First-principles data

With DFT-r2SCAN, we obtain for intermetallic Cr3Fe (Cmmm, No. 65) a relative change in magnetic moment per unit volumetric strain, (dM/M)/(dV/V) of 1.69 and a bulk modulus B of 85.2 GPa.
Calculations on Sc7Te (Cmcm) with DFT-r2SCAN yield a relative change in magnetic moment per unit volumetric strain, (dM/M)/(dV/V) of 1.48 and a bulk modulus B of 61.2 GPa.
With r2SCAN+rVV10, we obtain for Zn3MnTe4 (zinc manganese telluride) (P-43m, No. 215) a relative change in magnetic moment per unit volumetric strain, (dM/M)/(dV/V) of 0.09 and a bulk modulus B of 49.2 GPa.
With DFT-r2SCAN, we obtain for intermetallic Mn3Rh13 (Amm2, No. 38) a relative change in magnetic moment per unit volumetric strain, (dM/M)/(dV/V) of 0.93 and a bulk modulus B of 231 GPa.
With DFT-r2SCAN, we obtain for TaMnNi4 (F-43m) a relative change in magnetic moment per unit volumetric strain, (dM/M)/(dV/V) of 0.58 and a bulk modulus B of 216 GPa.
Calculations on CuCr2Te4 (copper chromium telluride) (Fd-3m, No. 227) with r2SCAN+rVV10 yield a relative change in magnetic moment per unit volumetric strain, (dM/M)/(dV/V) of 0.63 and a bulk modulus B of 65.2 GPa.
Calculations on MgGaF6 (magnesium gallium fluoride) (Fm-3m, No. 225) with DFT-r2SCAN yield a relative change in magnetic moment per unit volumetric strain, (dM/M)/(dV/V) of 0.03 and a bulk modulus B of 80.7 GPa.
With DFT-r2SCAN, we obtain for intermetallic La3Rh (Pnma, No. 62) a relative change in magnetic moment per unit volumetric strain, (dM/M)/(dV/V) of 2.96 and a bulk modulus B of 34.5 GPa.
With r2SCAN+U, we obtain for brownmillerite-type Ca2MnGaO5 (Pnma, No. 62) a relative change in magnetic moment per unit volumetric strain, (dM/M)/(dV/V) of 0.20 and a bulk modulus B of 137 GPa.
With DFT-r2SCAN, we obtain for La2FeSi3 (Fmmm) a relative change in magnetic moment per unit volumetric strain, (dM/M)/(dV/V) of 0.51 and a bulk modulus B of 87.4 GPa.
With DFT-r2SCAN, we obtain for YbRe2 (P63/mmc) a relative change in magnetic moment per unit volumetric strain, (dM/M)/(dV/V) of 2.63 and a bulk modulus B of 209 GPa.
Calculations on intermetallic Ba4Mg3Ga2 (C2/m, No. 12) with DFT-r2SCAN yield a relative change in magnetic moment per unit volumetric strain, (dM/M)/(dV/V) of 2.11 and a bulk modulus B of 16.0 GPa.